Computed values

| compound | symmetry | theory | result |
|---|---|---|---|
| CsMgPdF5 (cesium magnesium palladium fluoride) | Imma, #74 | r²SCAN | density 4.62 g/cm^3; energy relative to competing phases 7 meV per atom; cohesive energy (E_coh) 4.13 eV atom⁻¹ |
| bismuth manganese oxynitrate | P312, #149 | r2SCAN+U+rVV10 | cell volume per atom 12.1 Å3/atom |
| Cs5Co2O6(O2) | C2/m, #12 | r2SCAN+U | maximum atomic magnetic moment μ_max 2.83 Bohr magnetons; volume magnetization μ0M 0.00 T; energetic preference for ferromagnetism over the lowest-lying alternative ordering -116 meV per magnetic atom |
| copper(I) perrhenate | C2/c, #15 | r²SCAN | r2SCAN-calculated ε_inf 12.22 |
| LaAlF6 (lanthanum aluminum fluoride) | Fm-3m, #225 | HSE06 | calculated smallest direct gap 9.27 eV |
| Fe-Ni-Pd compound Fe6NiPd | R-3m, #166 | r²SCAN | shear modulus μ 77 GPa; Young's modulus (Y) 202 GPa |
| MnPd2O6 (manganese palladium oxide) | Pm, #6 | r2SCAN+U | formation energy per atom -0.94 eV atom⁻¹ |
| CaMnAs2 (calcium manganese arsenide) | P21/m, #11 | r²SCAN | cell volume per atom 21.2 Å3/atom |